When ordered ZrGe<sub>0.5</sub>Si<sub>0.5</sub>O<sub>4</sub> (I-4, No. 82) (under biaxial strain of -2% in the (001) plane) is calculated with CHGNet 0.3.0 (machine-learned potential), the ΔE vs. the undeformed cell is 9.067 meV/atom and the mean in-plane stress (negative in compression) is -7.150 GPa.

When Sn<sub>2</sub>NiCuAg<sub>4</sub> (Pm, No. 6) (under biaxial strain of -3.6% in the (001) plane) is calculated with MACE-MPA-0 (machine-learned potential), the ΔE vs. the undeformed cell is 9.584 meV/atom and the mean in-plane stress (negative in compression) is -1.958 GPa.

We ran PET-MAD-S 1.6 (machine-learned potential) on Ni<sub>3</sub>PtSi<sub>4</sub> (Pm, No. 6) (under biaxial strain of +0.5% in the (001) plane) and found that its ΔE vs. the undeformed cell is 0.534 meV/atom and its mean in-plane stress (negative in compression) is 1.300 GPa.

We ran PBE+D3(BJ) on Ga4TeSeS2 (P3m1) (+1.6% biaxial strain in the (0001) plane, other dimensions held) and found that its ΔE vs. the undeformed cell is 4.081 meV/atom and its mean in-plane stress (negative in compression) is 1.765 GPa.

When WHfO<sub>5</sub> (Pmn2<sub>1</sub>, No. 31) (uniaxial strain ε = -1.5% along [100]) is calculated with RPBE, the ΔE vs. the undeformed cell is 2.318 meV/atom and the uniaxial normal stress (compression negative) is -3.371 GPa.

When ordered InTe<sub>0.25</sub>Se<sub>0.5</sub>S<sub>0.25</sub> (P3m1, No. 156) (uniaxial strain ε = -2.4% along [1-100]) is calculated with PBE+D3(BJ), the ΔE vs. the undeformed cell is 2.860 meV/atom and the uniaxial normal stress (compression negative) is -1.257 GPa.

When Al<sub>3</sub>Ga<sub>3</sub>NP<sub>5</sub> (Cm, No. 8) (uniaxial strain ε = +1% along [010]) is calculated with PBE, the ΔE vs. the undeformed cell is 0.735 meV/atom and the uniaxial normal stress (compression negative) is 1.265 GPa.

When SnSi<sub>11</sub> (C222, No. 21) (under biaxial strain of +0.8% in the (001) plane) is calculated with PBEsol (remark: doubtful), the ΔE vs. the undeformed cell is 1.523 meV/atom.

We ran PET-OMat-S (machine-learned potential) on Fe<sub>2</sub>YSi<sub>2</sub> (I4/mmm, No. 139) (under biaxial strain of +2% in the (001) plane) and found that its ΔE vs. the undeformed cell is 8.520 meV/atom and its mean in-plane stress (negative in compression) is 4.597 GPa.

When AuAgF<sub>4</sub> (I4/mcm, No. 140) (under biaxial strain of -2% in the (001) plane) is calculated with vdW-DF-cx, the ΔE vs. the undeformed cell is 1.967 meV/atom and the mean in-plane stress (negative in compression) is -1.048 GPa.

When Bi2SiO5 (Cmc21) (+2.4% shear strain between [001] and [100]) is calculated with PET-OMat-S (machine-learned potential), the ΔE vs. the undeformed cell is 1.059 meV/atom and the τ is 1.004 GPa.

When an atomically thin sheet of ordered SnS<sub>0.5</sub>Te<sub>0.5</sub> (in-plane strain: +1%, biaxial) is calculated with PET-OMat-S (machine-learned potential), the ΔE vs. the undeformed cell is 1.996 meV/atom and the mean normal membrane stress (tension positive) is 0.640 N/m.

We ran PET-OMAD-S (machine-learned potential) on Sn4Ge7Si (P3m1) (+0.75% shear strain between [0001] and [11-20]) and found that its ΔE vs. the undeformed cell is 0.112 meV/atom and its τ is 0.179 GPa.

When Mo<sub>2</sub>WHfN<sub>4</sub> (P2/m, No. 10) (strained +1.5% in shear between [010] and [100]) is calculated with PET-OMat-S (machine-learned potential), the ΔE vs. the undeformed cell is 1.035 meV/atom and the τ is 2.104 GPa.

We ran PBE on an atomically thin sheet of In<sub>2</sub>ZnS<sub>4</sub> (uniaxially strained by -1.5% along a shortest lattice vector) and found that its ΔE vs. the undeformed cell is 0.865 meV/atom and its uniaxial stress (tension positive) is -1.197 N/m.

We ran SevenNet-0 (machine-learned potential) on CrKS<sub>2</sub> (R-3m, No. 166) (under biaxial strain of -3.6% in the (0001) plane) and found that its ΔE vs. the undeformed cell is 19.04 meV/atom and its mean in-plane stress (negative in compression) is -4.236 GPa.

We ran EAM (force field) on Ag<sub>3</sub>Ta (Pm-3m, No. 221) (uniaxial strain ε = -3% along [111]) and found that its ΔE vs. the undeformed cell is 8.570 meV/atom and its uniaxial normal stress (compression negative) is -5.463 GPa.

We ran PET-OMAD-S (machine-learned potential) on Al<sub>2</sub>Ba<sub>3</sub>Si<sub>2</sub> (Immm, No. 71) (under biaxial strain of +3% in the (100) plane) and found that its ΔE vs. the undeformed cell is 11.79 meV/atom and its mean in-plane stress (negative in compression) is 1.919 GPa.

When CrCoO<sub>4</sub> (Pnma, No. 62) (strained +1.5% in shear between [001] and [100]) is calculated with PET-OMat-S (machine-learned potential), the ΔE vs. the undeformed cell is 0.263 meV/atom and the τ is 0.408 GPa.

When YScAlN3 (P3m1) (-2.4% biaxial strain in the (10-10) plane, other dimensions held) is calculated with PBEsol, the ΔE vs. the undeformed cell is 21.93 meV/atom and the mean in-plane stress (negative in compression) is -13.44 GPa.

We ran PBEsol on InLiTe<sub>2</sub> (P3m1, No. 156) (under biaxial strain of +2.25% in the (0001) plane) and found that its ΔE vs. the undeformed cell is 5.886 meV/atom and its mean in-plane stress (negative in compression) is 1.273 GPa.

We ran PW91 on ordered InP<sub>0.5</sub>As<sub>0.5</sub> (R3m, No. 160) (under biaxial strain of -1.2% in the (0001) plane) (remark: doubtful: it includes the strain energy of another functional's geometry) and found that its ΔE vs. the undeformed cell is 1.869 meV/atom.

When Sb<sub>2</sub>STe<sub>2</sub> (P3m1, No. 156) (biaxially strained by -3.6% in the (0001) plane, cell otherwise fixed) is calculated with PET-MAD-S 1.6+D3(BJ) (machine-learned potential), the ΔE vs. the undeformed cell is 24.73 meV/atom and the mean in-plane stress (negative in compression) is -3.980 GPa.

When TaNbV2O10 (Amm2) (+1% biaxial strain in the (001) plane) is calculated with SevenNet-l3i5+D3(BJ) (machine-learned potential), the ΔE vs. the undeformed cell is 1.549 meV/atom and the mean in-plane stress (negative in compression) is 1.544 GPa.

When HfSiO<sub>4</sub> (Cmmm, No. 65) (under biaxial strain of -1.2% in the (100) plane) is calculated with PBE, the ΔE vs. the undeformed cell is 5.031 meV/atom and the mean in-plane stress (negative in compression) is -6.376 GPa.

When ZnLiSb (P4/nmm, No. 129) (under biaxial strain of +1% in the (100) plane) is calculated with PBE, the ΔE vs. the undeformed cell is 0.421 meV/atom.

When GaPN<sub>2</sub>O (Cm, No. 8) (under biaxial strain of -1.5% in the (001) plane) is calculated with PBEsol, the ΔE vs. the undeformed cell is 5.945 meV/atom and the mean in-plane stress (negative in compression) is -5.215 GPa.

When an atomically thin sheet of ScGe<sub>2</sub>SbS<sub>5</sub> (in-plane strain: +0.5%, biaxial) is calculated with MACE-MPA-0 (machine-learned potential), the ΔE vs. the undeformed cell is 0.313 meV/atom and the mean normal membrane stress (tension positive) is 0.702 N/m.

When SnPb<sub>4</sub>S<sub>4</sub>Te (R3m, No. 160) (uniaxial strain ε = +3% along [010]) is calculated with PBEsol, the ΔE vs. the undeformed cell is 4.404 meV/atom and the uniaxial normal stress (compression negative) is 1.763 GPa.

When TaK<sub>3</sub>O<sub>8</sub> (I-42m, No. 121) (under biaxial strain of -1.6% in the (001) plane) is calculated with PET-OMAD-S (machine-learned potential), the ΔE vs. the undeformed cell is 2.368 meV/atom and the mean in-plane stress (negative in compression) is -1.663 GPa.

We ran PET-OMat-S (machine-learned potential) on MnO<sub>2</sub> (P4<sub>2</sub>nm, No. 102) (uniaxially strained by +1% along [110], zero transverse strain) and found that its ΔE vs. the undeformed cell is 1.230 meV/atom and its uniaxial normal stress (compression negative) is 3.902 GPa.

We ran rev-vdW-DF2 on Sn2AsBr (Amm2) (+3% uniaxial strain along [100]) and found that its ΔE vs. the undeformed cell is 2.820 meV/atom and its uniaxial normal stress (compression negative) is 1.188 GPa.